First-principles data

| crystal | symmetry | theory | result |
|---|---|---|---|
| Al₉BO₁₉Si₂ | Cm | r²SCAN | average QTAIM charge of Al 2.59 e; average QTAIM charge of Si 3.34 e; average QTAIM charge of B 2.43 e; average QTAIM charge of O -1.71 e |
| MnSeTe | F4̄3m | r²SCAN | density of states at the Fermi level with spin-orbit coupling 0.22 per eV per atom |
| Ba2RhIrSi2 | P-4m2 | r²SCAN+rVV10 | elastic constant C11 128 GPa; elastic constant C12 39.7 GPa; elastic constant C13 14.1 GPa; elastic constant C33 29.3 GPa; elastic constant C44 8.9 GPa; elastic constant C66 69.0 GPa |
| BaSrTi2OSe2F2 | I4mm | r²SCAN | principal component of the electric field gradient at the barium site -2.43 ×10²¹ V/m²; η of the EFG at Ba 0.00; absolute value of the nuclear quadrupole coupling constant of barium 13.8 MHz; highest pure quadrupole resonance frequency of barium 6.92 MHz; principal component of the electric field gradient at the strontium site 2.24 ×10²¹ V/m²; η of the EFG at Sr 0.00 |
| CuNbRh | I4mm | r²SCAN | plasma frequency ω_p 3.59 eV; square root of the mean-square Fermi velocity 3.03 ×10⁵ m/s; bulk resistivity × electron mean free path 12.8 ×10⁻¹⁶ Ω m²; min. plasma freq. 3.24 eV; maximum plasma frequency 3.75 eV; product of resistivity and electron mean free path along the most favourable axis 12.8 ×10⁻¹⁶ Ω m² |
| AgCl₄CuK₂ | Imma | r²SCAN+rVV10 | electron effective mass along the c axis 0.33 m₀; effective electron mass in the b direction 0.58 m₀; electron effective mass along a 0.58 m₀ |
| BaGa₂Sr | P4/mmm | r²SCAN | L* 82; CIE a* -2; color parameter b* -1; colour coordinate C* (CIELAB) 2 |
| CaSr₁₅ | P4/mmm | r²SCAN | avg. Bader vol. (Sr) 54.7 Å3; avg. Bader vol. (Ca) 79.2 Å3 |